Calculations on a native aluminum interstitial in sapphire (aluminum oxide) (charge +2, spin 1/2, about C3 symmetry, nucleus: Al with 6 O at 1.91 to 1.99 Å and 1 Al at 2.25 Å, part of the defect, 2.25 Å from the atom with the most spin) with HSE06 (remark: this charge is never the stable one) yield a quadrupole coupling eQVzz/h of ²⁷Al of -12.7 MHz, a field-gradient asymmetry η of 0.00, a net spin on the atom (in its Voronoi cell) of 0.198 electrons, a net s spin on the atom (in its PAW sphere) of 0.061 electrons, a net p spin on the atom (in its PAW sphere) of 0.059 electrons and a net d spin on the atom (in its PAW sphere) of 0.027 electrons.